formula & case & theory & remark & result \\
\hline
amorphous Ga-Zn mixed oxide with a molar Ga-to-Zn ratio of 1:5 & O atom (bonded to 3 Zn; 3.26 Å from the defect) at an O vacancy holding one H (charge +1; as H on metal; the missing O was bonded to 5 Zn; nearest metals Zn at 1.9 Å, Zn at 2.3 Å, Zn at 2.3 Å, Zn at 2.4 Å and Zn at 2.7 Å) & r²SCAN & not checked against measurements; a learned potential made the glass; without the cell's charged background, about 0.2 eV higher per unit of positive charge; with the core hole its sign may differ & ΔE$_B$(O 1s, initial state) with respect to the pristine-film O average -0.46 eV; initial-state O 1s core-level shift (CLS) from the same atom's binding energy in the pristine structure -0.01 eV \\
amorphous In-Ga-Zn oxide (In:Ga:Zn = 1:3:2) & O atom (bonded to 1 In, 2 Ga and 1 Zn; to 2 Ga and 1 Zn without the defect; 2.50 Å from the defect) at an O vacancy holding two H (charge 0; as two H on metals; the missing O was bonded to 2 Ga and 2 Zn; nearest metals Zn at 1.9 Å, Ga at 2.0 Å, Ga at 2.1 Å, Zn at 2.4 Å and Zn at 3.4 Å) & r²SCAN & not checked against measurements; a learned potential made the glass; with the core hole its sign may differ & ΔE$_B$(O 1s, initial state) with respect to the pristine-film O average 0.20 eV; initial-state O 1s core-level shift (CLS) from the same atom's binding energy in the pristine structure 0.03 eV \\
amorphous Ga$_2$O$_3$ & O atom (bonded to 3 Ga; 2.83 Å from the defect) at interstitial H (charge -1; as a hydroxyl; nearest metals Ga at 2.4 Å, Ga at 2.6 Å, Ga at 2.6 Å, Ga at 2.7 Å and Ga at 2.8 Å) & r²SCAN & not checked against measurements; a learned potential made the glass; metals trap two of the electrons; includes a lasting rearrangement of the glass; without the cell's charged background, about 0.2 eV higher per unit of positive charge; with the core hole its sign may differ & ΔE$_B$(O 1s, initial state) with respect to the pristine-film O average -0.03 eV; initial-state O 1s core-level shift (CLS) from the same atom's binding energy in the pristine structure 0.18 eV \\
amorphous In-Ga-Zn oxide (In:Ga:Zn = 1:4:1) & O atom (bonded to 2 Ga and 1 Zn; 2.83 Å from the defect) at an O vacancy (charge 0; the missing O was bonded to 3 Ga; nearest metals Ga at 1.2 Å, Ga at 1.7 Å, Ga at 3.0 Å, Zn at 3.1 Å and Ga at 3.5 Å) & r²SCAN & not checked against measurements; a learned potential made the glass; with the core hole its sign may differ & ΔE$_B$(O 1s, initial state) with respect to the pristine-film O average -0.12 eV; initial-state O 1s core-level shift (CLS) from the same atom's binding energy in the pristine structure -0.06 eV \\
amorphous In-Ga oxide (In:Ga = 2:1) & O atom (bonded to 2 In and 1 Ga; 3.71 Å from the defect) at an O vacancy (charge 0; the missing O was bonded to 2 In and 1 Ga; nearest metals In at 1.9 Å, In at 2.1 Å, Ga at 2.2 Å, In at 3.6 Å and In at 3.6 Å) & r²SCAN & not checked against measurements; a learned potential made the glass; it may ionize in a larger cell; with the core hole its sign may differ & ΔE$_B$(O 1s, initial state) with respect to the pristine-film O average -0.06 eV; initial-state O 1s core-level shift (CLS) from the same atom's binding energy in the pristine structure 0.01 eV \\
amorphous Ga-Zn mixed oxide with a molar Ga-to-Zn ratio of 5:1 & O atom (bonded to 3 Ga; 2.58 Å from the defect) at interstitial H (charge -1; as a hydroxyl; nearest metals Zn at 2.5 Å, Ga at 2.5 Å, Zn at 2.6 Å, Ga at 2.8 Å and Ga at 3.0 Å) & r²SCAN & not checked against measurements; a learned potential made the glass; metals trap two of the electrons; without the cell's charged background, about 0.2 eV higher per unit of positive charge; with the core hole its sign may differ & ΔE$_B$(O 1s, initial state) with respect to the pristine-film O average 0.33 eV; initial-state O 1s core-level shift (CLS) from the same atom's binding energy in the pristine structure 0.08 eV \\
amorphous 3:2:1 indium-gallium-zinc oxide & O atom (bonded to 2 Ga and 1 Zn; 3.36 Å from the defect) at interstitial H (charge +1; as a hydroxyl; nearest metals Zn at 2.4 Å, Ga at 2.5 Å, Zn at 2.5 Å, In at 2.9 Å and In at 3.1 Å) & r²SCAN & not checked against measurements; a learned potential made the glass; without the cell's charged background, about 0.2 eV higher per unit of positive charge; with the core hole its sign may differ & ΔE$_B$(O 1s, initial state) with respect to the pristine-film O average 0.40 eV; initial-state O 1s core-level shift (CLS) from the same atom's binding energy in the pristine structure -0.06 eV \\
amorphous Ga-Zn oxide (Ga:Zn = 1:2) & O atom (bonded to 4 Zn; 2.53 Å from the defect) at interstitial H (charge +1; as a hydroxyl; nearest metals Zn at 2.4 Å, Zn at 2.4 Å, Zn at 2.4 Å, Ga at 2.6 Å and Zn at 2.8 Å) & r²SCAN & not checked against measurements; a learned potential made the glass; includes a lasting rearrangement of the glass; without the cell's charged background, about 0.2 eV higher per unit of positive charge; with the core hole its sign may differ & ΔE$_B$(O 1s, initial state) with respect to the pristine-film O average -0.65 eV; initial-state O 1s core-level shift (CLS) from the same atom's binding energy in the pristine structure -0.48 eV \\
amorphous In-Ga mixed oxide with a molar In-to-Ga ratio of 1:1 & O atom (neighbours Ga at 1.88 Å (which has 4 O), Ga at 1.98 Å (5 O), In at 2.20 Å (5 O), In at 2.61 Å (5 O); 2.25 Å from the defect) at an O vacancy (charge 0; the missing O was bonded to 3 In and 1 Ga; nearest metals In at 1.7 Å, In at 2.0 Å, In at 2.4 Å, Ga at 2.4 Å and Ga at 3.4 Å) & r²SCAN & not checked against measurements; a learned potential made the glass; with the core hole its sign may differ & ΔE$_B$(O 1s, initial state) with respect to the pristine-film O average 0.28 eV; initial-state O 1s core-level shift (CLS) from the same atom's binding energy in the pristine structure 0.93 eV \\
amorphous In$_2$O$_3$ & O atom (bonded to 3 In; 3.96 Å from the defect) at an O vacancy holding two H (charge 0; as two H on metals; the missing O was bonded to 4 In; nearest metals In at 2.1 Å, In at 2.2 Å, In at 2.4 Å, In at 2.9 Å and In at 3.9 Å) & r²SCAN & not checked against measurements; a learned potential made the glass; with the core hole its sign may differ & ΔE$_B$(O 1s, initial state) with respect to the pristine-film O average -0.37 eV; initial-state O 1s core-level shift (CLS) from the same atom's binding energy in the pristine structure -0.16 eV \\
amorphous In-Ga-Zn oxide (In:Ga:Zn = 10:1:1) & O atom (bonded to 4 In; 2.77 Å from the defect) at an O vacancy holding two H (charge 0; as two H on metals; the missing O was bonded to 2 In and 1 Ga; nearest metals In at 1.8 Å, In at 2.1 Å, Ga at 2.9 Å, In at 3.2 Å and In at 3.5 Å) & r²SCAN & not checked against measurements; a learned potential made the glass; with the core hole its sign may differ & ΔE$_B$(O 1s, initial state) with respect to the pristine-film O average 0.30 eV; initial-state O 1s core-level shift (CLS) from the same atom's binding energy in the pristine structure 0.03 eV \\
amorphous In-Ga mixed oxide with a molar In-to-Ga ratio of 1:2 & O atom (bonded to 1 In and 2 Ga; 3.63 Å from the defect) at an O vacancy holding two H (charge +2; as one H on metal and a hydroxyl; the missing O was bonded to 3 Ga; nearest metals Ga at 1.8 Å, Ga at 2.3 Å, Ga at 2.7 Å, Ga at 3.0 Å and Ga at 3.0 Å) & r²SCAN & not checked against measurements; a learned potential made the glass; without the cell's charged background, about 0.2 eV higher per unit of positive charge; with the core hole its sign may differ & ΔE$_B$(O 1s, initial state) with respect to the pristine-film O average 0.21 eV; initial-state O 1s core-level shift (CLS) from the same atom's binding energy in the pristine structure 0.01 eV \\
amorphous In-Ga-Zn oxide (In:Ga:Zn = 1:2:1) & O atom (bonded to 1 In and 2 Ga; 3.78 Å from the defect) at an O vacancy with two H 2.2 and 4.7 Å away (charge +2; as one H on metal and a hydroxyl; the missing O was bonded to 2 In, 1 Ga and 1 Zn; the metals nearest to the vacant site are Zn at 2.0 Å, Ga at 2.1 Å, In at 2.5 Å, In at 2.9 Å and Ga at 3.2 Å) & r²SCAN & not checked against measurements; a learned potential made the glass; without the cell's charged background, about 0.2 eV higher per unit of positive charge; with the core hole its sign may differ & ΔE$_B$(O 1s, initial state) with respect to the pristine-film O average 0.09 eV; initial-state O 1s core-level shift (CLS) from the same atom's binding energy in the pristine structure 0.31 eV \\
amorphous 2:1:2 indium-gallium-zinc oxide & O atom (bonded to 1 In, 1 Ga and 2 Zn; 3.18 Å from the defect) at interstitial H (charge -1; as H on metal; nearest metals Zn at 1.7 Å, Zn at 1.8 Å, In at 3.0 Å, Ga at 3.0 Å and In at 3.2 Å) & r²SCAN & not checked against measurements; a learned potential made the glass; usually not the lowest form at this charge; without the cell's charged background, about 0.2 eV higher per unit of positive charge; with the core hole its sign may differ & ΔE$_B$(O 1s, initial state) with respect to the pristine-film O average 0.16 eV; initial-state O 1s core-level shift (CLS) from the same atom's binding energy in the pristine structure 0.13 eV \\
amorphous In-Ga mixed oxide with a molar In-to-Ga ratio of 3:1 & O atom (neighbours In at 2.10 Å (which has 5 O), In at 2.18 Å (5 O), In at 2.35 Å (5 O), In at 2.38 Å (5 O); 2.6 Å from the defect) at an O vacancy holding two H (charge 0; as two H on metals; the missing O was bonded to 4 In; nearest metals In at 2.2 Å, In at 2.2 Å, In at 2.2 Å, In at 2.4 Å and In at 3.7 Å) & r²SCAN & not checked against measurements; a learned potential made the glass; with the core hole its sign may differ & ΔE$_B$(O 1s, initial state) with respect to the pristine-film O average 0.13 eV; initial-state O 1s core-level shift (CLS) from the same atom's binding energy in the pristine structure -0.30 eV \\
amorphous 2:1:3 indium-gallium-zinc oxide & O atom (neighbours In at 2.03 Å (which has 6 O), In at 2.08 Å (5 O), In at 2.08 Å (6 O)), quenched structure 4, no defects & r²SCAN & not checked against measurements; a learned potential made the glass & ΔE$_B$(O 1s, initial state) with respect to the pristine-film O average -0.52 eV \\